First-principles data

When orthorhombic Ni₂Rh₄TaW (space group Amm2, #38) (m/n superlattice, m = 1, n = 1) is calculated with hybrid DFT (HSE06), the mean atomic volume is 13.3 A^3/atom.

We ran hybrid DFT (HSE06) on orthorhombic GeLi₄SiTe₆ (space group Pmm2, #25) (m/n superlattice, m = 1, n = 1) and found that its crystal density is 4.160 g/cm^3, its average nearest-neighbor distance is 2.591 Å, its unit-cell parameter a is 4.223 Å, its lattice constant b is 13.11 Å, its unit cell dimension c is 6.449 Å and its average nearest-neighbor distance around Si (CN = 4) is 2.553 Å.

We ran DFT (r2SCAN) on orthorhombic LaRhSr (space group Cmcm, #63) and found that its formation enthalpy is -0.49 eV/atom.

When rhombohedral CY₅ (space group R3̄m, #166) is calculated with SevenNet-0 (machine-learned potential), the bulk modulus B is 48 GPa.

When rhombohedral Al₃CoNi₂PtRu (space group R3m, #160) (m/n superlattice, m = 1, n = 1) is calculated with DFT (r2SCAN), the magnetic moment per atom is 0.29 μB/atom.

We ran HSE06+D3(BJ) on trigonal S₄Se₃Sn₄Te (space group P3m1, #156) and found that its mean density of states in a window of roughly ±0.4 eV centred on E_F is 0.120 states/eV per atom.

When rhombohedral CsLuTe₂ (space group R3̄m, #166) is calculated with PET-OMat-S+D3(BJ) (machine-learned potential), the G_VRH is 18.20 GPa, the isotropic Young's modulus in the Voigt–Reuss–Hill (VRH) scheme is 45.55 GPa, the C11 is 53.40 GPa, the C12 is 14.63 GPa, the C13 is 20.12 GPa and the C33 is 59.03 GPa.

We ran DFT (r2SCAN) on a sheet of NiTe (two layers, turned 180°, Te over a deeper Te) and found that its mean density of states in a window of roughly ±0.2 eV centred on E_F is 0.752 states/eV per atom.